Simulation summary

Formula; System; Theory; Remark; log₁₀ of the equilibrium fractional surface coverage of the undissociated molecule at 250 °C, reactions excluded
amorphous HfO2 film surface with an areal OH density of 6.7/nm²; "HfCl4 adsorbed on a full inhibitor layer of butyltrihydroxysilane (bound by Si(nBu)(OH)3 + OH* → SiC4H11O3* + H2O; 4.2 per nm²), 1.19 nm² cell, gas at 10 Pa"; transition-state theory on r2SCAN+rVV10; "not checked against measurements; one patch of a glass that a learned potential made; the reference layer relaxed to a lower form; with estimated vibrations"; -8.0